Calculated properties

Calculations on the reaction In-O-H* + SiMe3(NMe2) → In-O-SiMe3* + HNMe2 (next cycle's ligand exchange; following O-H* + InMe3 → O-InMe2* + CH4 and then O-InMe2* + H2O → O-InMe(OH)* + CH4 and then O-InMe(OH)* + H2O → O-In(OH)2* + CH4; the grafted In is bonded to one O and one OH of the surface) on α-cristobalite SiO2(101) with 4.9 single silanols per nm² (1.63 nm² cell) with r2SCAN+rVV10 (remark: the starting surface has a lower form) yield a highest occupied level of the slab relative to the vacuum level before the reaction of -7.62 eV, a pre-reaction slab LUMO (vs. vacuum) of -2.60 eV, a slab HOMO energy vs. vacuum after reaction (any gas-phase product removed) of -6.97 eV and a lowest unoccupied orbital energy of the slab on the vacuum scale after the step, once any gaseous product has left of -2.31 eV.

With HSE06 on r2SCAN geometries, we obtain for an O atom (bonded to 4 Zn; 3.92 Å from the defect) at an O vacancy (charge +2; the missing O was bonded to 1 In and 3 Zn; nearest metals Zn at 1.9 Å, Zn at 2.3 Å, In at 2.3 Å, Zn at 2.6 Å and Zn at 2.9 Å) in amorphous In-Zn-O with In:Zn = 1:2 (remark: such values missed their lab check; a learned potential made the glass) a ¹⁷O quadrupole coupling C_Q (eQV_zz/h) of 1.33 MHz.

With HISS, we obtain for HfO2/Ge(001) interface with a nearby oxygen vacancy (0.4 Å into the amorphous HfO2 from interface 1, the upper (001) face of Ge against HfO2, at a site bonded to 2 Ge + 1 Hf, Fermi level at the VBM of Ge, against O2 molecules) (remark: one site in one model; not checked against measurements) a formation energy, charge state 0 of 3.20 eV and a formation energy, charge state -2 of 5.54 eV.

With PBEsol ΔSCF on r2SCAN+rVV10 geometries, we obtain for a Cl atom (bonded to Cu of the surface) of reacted SiCl4 (split into Cl3Si (on Cu and O) and Cl (on Cu)) on clean Cu2O(111) surface (adsorbed at a surface density of 0.81 × 10¹⁴ per cm²) (remark: not checked against measurements; another termination may be more stable; the surface is metastable, as it has a lower form; includes a rearrangement of the slab; other products may be lower) a Cl 2p3/2 binding energy shift relative to Cl bonded to Si in gas-phase SiCl4 of -3.52 eV.

Calculations on Ir(CH2CHCH2)(CO)3(ads) on CH2CHCH2-precovered Ir(111) with a CH2CHCH2 areal density of 3.1 × 10^14 cm⁻² (A = 1.61 nm²) with RPBE//rev-vdW-DF2 (remark: the same calculation in rev-vdW-DF2 missed its lab check on clean surfaces; a bond is so stretched that an adsorbate may be little more than its pieces; a ligand is bound by another atom than usual) yield an adsorption energy, with more negative values meaning stronger binding of 0.33 eV.

With LAK on r2SCAN geometries, we obtain for an O atom (bonded to 3 Ga at 1.82 to 1.94 Å) in Ga2O3 in the amorphous state (pristine, quenched model 6) (remark: such values missed their lab check; a learned potential made the glass) a ¹⁷O quadrupole coupling C_Q (eQV_zz/h) of 4.97 MHz.

Calculations on Ta_Sb in BiSbTe3 in P2/m (ordered alloy) with HSE06 hybrid DFT yield a distance between Ta and its nearest neighbor Te in the +2 charge state of 2.76 Å, a distance of the Ta atom from the lattice site, charge +2 of 0.13 Å, a distance between Ta and its nearest neighbor Te in the +1 charge state of 2.80 Å, a distance of the Ta atom from the lattice site, charge +1 of 0.15 Å, a distance between Ta and its nearest neighbor Te in the 0 charge state of 2.81 Å and a distance of the Ta atom from the lattice site, charge 0 of 0.12 Å.

With rev-vdW-DF2, we obtain for Si3H8* → SiH3SiHSiH3* + H* over Si-terminated Mo3Si(110) in the presence of 3.7 N(CH3)2 per nm² (A = 1.35 nm²) (remark: this method missed its lab check on clean surfaces' barriers; the layer rearranges into a higher form than its reference, and a lower one may exist; the search may have missed a lower arrangement of the layer) a transition-state energy relative to the gas-phase reactant of -1.43 eV and a ΔΔE_TS (covered − clean, each vs. gas phase) of 0.30 eV.

With HSE06+D3(BJ)//r2SCAN+rVV10, we obtain for rhenium cluster (n = 4) on a bare GaN(10-10) substrate (most stable configuration found, no reaction with the surface) (remark: the same calculation in r2SCAN+rVV10 missed its lab check) an E_bind per atom, free-atom reference (positive = stable) of 4.56 eV.

Calculations on the transition state of the gas-phase protolysis RhCp(CO)2 + CH3SH → Rh(CH3S)(CO)2 + CpH (on the S = 0 spin surface) with ωB97X-D3(BJ) yield a breaking rhodium–carbon bond distance of 2.35 Å, a Mayer bond order (MBO) of the Rh–C bond being broken of 0.60, a breaking hydrogen–sulfur bond distance of 1.68 Å, a Mayer bond order (MBO) of the H–S bond being broken of 0.43, a forming Rh–S bond length of 2.34 Å and a MBO of the forming Rh–S bond of 0.68.

With transition-state theory on HSE06-D3(BJ)//r2SCAN+rVV10 with a ωB97M-V cluster correction, we obtain for the reaction SiH3CH3(g) → SiH3* + CH3* (dissociative adsorption) at the two atoms of one dimer (bare Ge and bare Ge) on Ge(001)-(2×1):Cl surface, apart from the reacting sites (surface supercell of 2.56 nm²) (remark: r2SCAN+rVV10 missed its lab check on barriers; a higher saddle may lie on the way) a log10 of the number of barrier crossings per second per free site from the gas at 1 Torr, 300 °C of -6.2, a log10 of the number of barrier crossings per second per free site from the gas at 1 Torr, 400 °C of -5.1, a log10 of the number of barrier crossings per second per free site from the gas at 1 Torr, 500 °C of -4.3, a log10 of the rate constant in s⁻¹ from the adsorbed state at 300 °C of -3.5, a log10 of the rate constant in s⁻¹ from the adsorbed state at 400 °C of -1.2 and a log10 of the rate constant in s⁻¹ from the adsorbed state at 500 °C of 0.5.

Calculations on N2H4* dissociation to NH2NH* + H* on (CH3)3CN/Mo(321) with 3.0 (CH3)3CN species/nm² (A = 1.67 nm²) with harmonic transition-state theory on rev-vdW-DF2 (remark: this method missed its lab check on clean surfaces' barriers; the layer has a lower arrangement that the search missed; the search may have missed a lower arrangement of the layer) yield a log₁₀ of the forward rate constant kf (s⁻¹) at 200 °C of 9.5, a log₁₀ of the forward rate constant kf (s⁻¹) at 300 °C of 10.2 and a log₁₀ of the forward rate constant kf (s⁻¹) at 400 °C of 10.7.

With PBEsol ΔSCF on r2SCAN+rVV10 geometries, we obtain for a C atom (bonded to 3 H and N; C-N 1.42 Å) of intact adsorbed Ta(NMe2)5 on (-111)-oriented monoclinic ZrO2 after surface hydroxylation (4.5 × 10¹⁴ OH/cm² in bridging sites) (adsorbed at a surface density of 0.75 × 10¹⁴ per cm²) (remark: its lab check passed, but had no case like this; at best metastable, as a reacted form is lower; a bond of the surface opens) a BE(C 1s) relative to E_vac of the surface prior to adsorption (single-line experimental calibration) of 289.72 eV.

Calculations on the aqueous-phase hydrolysis of the Si-Ge linkage by water in the Si(OH)2F-GeH3 cluster representing SiGe (associative route in pure H₂O, 3 explicit waters in addition to the reactants) with LC-ωPBE-D3(BJ)/SMD//B3LYP-D4 (remark: this method missed its lab check; the change with temperature is unreliable; ωB97M-V's barriers for Ge and SiGe are far above those from measured etch rates) yield a log10 of the Eyring rate constant per bond (s⁻¹) in pure water at 80 °C of -1.4 and a log10 of the Eyring rate constant per bond (s⁻¹) in pure water at 160 °C of -0.4.

Calculations on the 180° (110) wall between ferroelectric domains of Pca21 orthorhombic Hf0.5Zr0.5O2 (with the tetragonal pattern kept and the polar layers in register, cations ordered in planes that alternate along c) with DFT (PBEsol) (remark: not checked against measurements) yield a domain-wall propagation barrier for one step of the whole wall, O crossing the cation plane of 572.4 mJ/m² and a polarization step across the DW, with oxygen crossing the cation plane of 134.1 μC/cm².

Calculations on the reactant complex of the gas-phase oxidative addition Rh(MeCp) + PH3 → RhH(MeCp)(PH2) (multiplicity = 3) with PBE0-D3(BJ)//ωB97X-D3(BJ) (remark: not checked against measurements) yield a H(298 K) − ΣH(free reactants, 298 K) of -163.0 kJ/mol.

With LAK on r2SCAN geometries, we obtain for a Ga atom (bonded to 4 O at 1.82 to 1.86 Å) in amorphous In-Ga-O with In:Ga = 1:5 (pristine, quenched model 4) (remark: such values missed their lab check; a learned potential made the glass) a ⁷¹Ga quadrupolar coupling constant C_Q of 27.5 MHz.

Calculations on bromine transfer to the surface (MoBr4* → MoBr3* + Br*) on tetragonal MoSi2(112) with Si termination and an initial Br adatom density of 6.5 nm⁻² (A = 1.24 nm²) with RPBE//rev-vdW-DF2 (remark: the surface itself rearranges; the layer has a lower arrangement that the search missed; the saddle has no imaginary mode on a rigid slab; the layer rearranges into a higher form than its reference, and a lower one may exist; getting through the layer probably has a higher barrier; the reactant is unbound in this method, so this means little) yield an activation energy (Ea) relative to the adsorbed reactant state of 4.06 eV.

With optB86b-vdW on r2SCAN geometries, we obtain for Pt migration by the vacancy mechanism in TiTaN2 in I41/amd (an ordered alloy, on N's site, paired with a vacancy of N) (remark: the same calculation in r2SCAN missed its lab check; diffusion in real samples may be far faster) an activation energy of diffusion with equilibrium vacancies, referenced to N2 of 4.77 eV.

Calculations on vanadium at an interstitial site in zinc blende SiGe in F-43m (an ordered alloy, charge 0, spin 1/2, about C3v symmetry, nucleus: Si with 4 Ge at 2.40 Å, 9.93 Å from the atom with the most spin, mean of 3 alike) with PBEsol on HSE06 geometries (remark: the ground state is unsure; the isotropic part lacks core polarization) yield a Fermi-contact hyperfine coupling a for silicon-29 of 3.35 MHz and an axial spin-dipolar term b of the ²⁹Si A-tensor (A∥ = a_iso + 2b) of -0.32 MHz.

With HSE06 hybrid DFT, we obtain for carbon substituting for oxygen together with added hydrogen near the amorphous Al2O3/amorphous In3GaZn2O8 interface (2.3 Å into the a-In3GaZn2O8 from interface 1) (remark: one site in one model) a net spin magnetic moment in charge state 0 of 1 μ_B and a Hirshfeld spin moment of the C atom carrying the most spin, charge state 0 of 0.51 μ_B.

With r2SCAN molecular dynamics, we obtain for the recoil ejection of Si(NH3) from the surface of β-Si3N4(0001) with 6.0 NH2 and 6.0 NH per nm², then modified (added HCl: 0.7 per nm²) (kick along the outward normal to the group Si(NH3) as a whole, which has 3 Si-N bonds to the surface and whose Si lies 2.70 Å below the highest atom, 1.50 nm² cell at 0 K, one trajectory after a recoil of 33.18 eV, the departing fragment being the kicked atoms with any ligands that hung on them, less any that have broken away) an out-of-plane kinetic energy of the departing fragment at 4.5 fs of 30.62 eV, an out-of-plane kinetic energy of the departing fragment at 9 fs of 26.04 eV, an out-of-plane kinetic energy of the departing fragment at 14.26 fs of 21.31 eV, an out-of-plane kinetic energy of the departing fragment at 19.35 fs of 18.41 eV, an out-of-plane kinetic energy of the departing fragment at 25.39 fs of 16.39 eV and an out-of-plane kinetic energy of the departing fragment at 31.32 fs of 14.55 eV.

Calculations on a Ga atom (bonded to 4 O at 1.79 to 1.91 Å) in amorphous In-Ga-Zn-O (In:Ga:Zn = 1:4:1) (pristine, quenched model 5) with r2SCAN with semicore states (remark: such values missed their lab check; a learned potential made the glass) yield a ⁷¹Ga quadrupolar coupling constant C_Q of -21.3 MHz.

Calculations on a surface O atom (bonded to 2 Al, and to Hf of the adsorbate; accepting an H bond from O; level with the adsorbate-free surface's top heavy atom) beside the adsorbed product of the step O-H* + HfI4 → O-HfI3* + HI on hydroxyl-terminated α-Al2O3(0001) at a bridging OH coverage of 15.3 nm⁻² (adsorbed at a surface density of 0.73 × 10¹⁴ per cm²) with HSE06 ΔSCF on r2SCAN+rVV10 geometries (remark: its lab check passed, but had no case like this; the product may have lower forms) yield an O 1s CLS relative to the substrate component of -0.05 eV.